Simulation summary

Task: estimate the DFT-r2SCAN result for monoclinic TlBiP$_2$S$_6$ (P2$_1$, No. 4) (remark: signs depend on the cell's orientation).
Answer: piezoelectric stress coefficient (e34) 0.02 C/m² and piezoelectric stress coefficient (e36) 0.15 C/m²

Q: What does DFT-r2SCAN give for SbP3O9 (Cc) (remark: signs depend on the cell's orientation)?
A: The piezoelectric stress coefficient (e11) is 0.39 C/m², the piezoelectric stress coefficient (e12) is 0.57 C/m², the piezoelectric stress coefficient (e13) is 0.49 C/m², the piezoelectric stress coefficient (e15) is -0.37 C/m², the piezoelectric stress coefficient (e24) is 0.09 C/m² and the piezoelectric stress coefficient (e26) is 0.09 C/m².

Task: estimate the r2SCAN+U and HSE06 result for Zn2FeWO6 (P1) (remark: signs depend on the cell's orientation).
Answer: piezoelectric stress coefficient (e31) -0.54 C/m², piezoelectric stress coefficient (e32) -0.52 C/m², piezoelectric stress coefficient (e33) 1.20 C/m², piezoelectric stress coefficient (e34) -0.22 C/m², piezoelectric stress coefficient (e35) -0.01 C/m² and piezoelectric stress coefficient (e36) -0.12 C/m²

Q: What does r2SCAN+rVV10 and r2SCAN give for hexagonal zinc indium sulfide (P6$_3$mc, No. 186) (remark: signs depend on the cell's orientation)?
A: The piezoelectric stress coefficient (e15) is -0.08 C/m², the piezoelectric stress coefficient (e31) is -0.33 C/m² and the piezoelectric stress coefficient (e33) is -1.09 C/m².

Task: estimate the r2SCAN+rVV10 and r2SCAN result for orthorhombic ordered Sn$_{0.5}$Ge$_{0.5}$S (Pmc2$_1$, No. 26) (remark: signs depend on the cell's orientation).
Answer: piezoelectric stress coefficient (e15) -0.06 C/m², piezoelectric stress coefficient (e24) -0.15 C/m², piezoelectric stress coefficient (e31) -0.45 C/m², piezoelectric stress coefficient (e32) -0.39 C/m² and piezoelectric stress coefficient (e33) -1.04 C/m²

Q: What does DFT-r2SCAN give for CdSiP2 (I-42d) (remark: signs depend on the cell's orientation)?
A: The piezoelectric stress coefficient (e14) is 0.19 C/m² and the piezoelectric stress coefficient (e36) is -0.02 C/m².

Task: estimate the r2SCAN+U and HSE06 result for In3MoO7 (P21) (remark: signs depend on the cell's orientation).
Answer: piezoelectric stress coefficient (e14) 0.10 C/m², piezoelectric stress coefficient (e16) 0.56 C/m², piezoelectric stress coefficient (e21) -0.38 C/m², piezoelectric stress coefficient (e22) 2.39 C/m², piezoelectric stress coefficient (e23) 1.97 C/m² and piezoelectric stress coefficient (e25) 0.09 C/m²

Q: What does DFT-r2SCAN give for Cu2ZnSiTeS3 (Cm) (remark: signs depend on the cell's orientation)?
A: The piezoelectric stress coefficient (e11) is -0.03 C/m², the piezoelectric stress coefficient (e12) is -0.02 C/m², the piezoelectric stress coefficient (e13) is -0.07 C/m², the piezoelectric stress coefficient (e15) is 0.07 C/m², the piezoelectric stress coefficient (e24) is -0.04 C/m² and the piezoelectric stress coefficient (e26) is -0.01 C/m².